Crystal  Symmetry  System  Method  Near-Fermi-level density of states (DOS, window half-width ≈ 0.4 eV) [states/eV per atom]
tetragonal BaLaAu₄  I4̄m2  copper replacing gold (CuAu) (site 1 of 2), 1/20 substitution  r²SCAN+SOC  0.516
rhombohedral Li₅Tl₂  R3̄m  indium replacing thallium (InTl), 1/8 substitution  LDA  0.355
tetragonal ZrAgIn₂  P4/mmm  -  HSE  0.317
gamma′-TaCo₃  -  tungsten replacing tantalum (WTa), 12.5% W doping  r²SCAN  0.783